{"compound": "Ca2Co3O8", "space_group": "P63mc", "method": "r2SCAN+U", "effective mass of holes in the a–b plane [m_e]": 3.4, "mh* along c [m_e]": 23}
{"compound": "C₄H₁₀BaN₈O₆", "space_group": "P-1, No. 2", "method": "r2SCAN+rVV10", "effective hole mass along a direction 13 degrees from the crystallographic b axis [m_e]": 26, "m* of holes at 13° from the normal to (100) [m_e]": 44}
{"compound": "Na₃InCr₂O₆", "space_group": "C2/m, No. 12", "method": "r2SCAN+U", "hole effective mass at 2° from the normal to the ab plane [m_e]": 12, "effective hole mass at right angles to that direction [m_e]": 3.7}
{"compound": "In₂Ga₄O₉", "space_group": "P-3c1, No. 165", "method": "r²SCAN", "effective mass of holes in the a–b plane [m_e]": 4.7, "mh* along c [m_e]": 3.4}
{"compound": "CuInZrSe₃", "space_group": "P2₁/m, No. 11", "method": "r²SCAN", "hole effective mass along the b axis [m_e]": 0.75, "hole effective mass at 10° from the normal to the ab plane [m_e]": 1.1, "hole effective mass at 10° from the a axis [m_e]": 2.4}
{"compound": "Ba₂ZnPuS₅", "space_group": "Cmc2₁, No. 36", "method": "r2SCAN+rVV10", "hole effective mass along the b axis [m_e]": 2.0, "hole effective mass along a [m_e]": 4.4, "mh* along c [m_e]": 6.3}
{"compound": "RbMnZnH6", "space_group": "P-6m2", "method": "r²SCAN", "effective mass of holes in the a–b plane [m_e]": 0.93}
{"compound": "C₃H₈ClNO₂", "space_group": "P2₁/c, No. 14", "method": "r2SCAN+rVV10", "hole effective mass along the b axis [m_e]": 2.3, "mh* along c [m_e]": 3.4}
{"compound": "PbTh(PO₄)₂", "space_group": "P-1, No. 2", "method": "r²SCAN", "mh* at 8° from [1−1−1] [m_e]": 1.7, "hole effective mass at 21° from the a axis [m_e]": 3.0, "mh* at 8° from [01−1] [m_e]": 12}
{"compound": "Sr2CrWO6", "space_group": "I4/mmm", "method": "r2SCAN+U", "effective mass of holes in the a–b plane [m_e]": 0.93}
{"compound": "GaNbVO₆", "space_group": "P4₂nm, No. 102", "method": "r2SCAN+U", "effective mass of holes in the a–b plane [m_e]": 10}
{"compound": "Hf₃N₄", "space_group": "Pnma, No. 62", "method": "r²SCAN", "hole effective mass along a [m_e]": 0.46, "hole effective mass along the b axis [m_e]": 0.77, "mh* along c [m_e]": 1.5}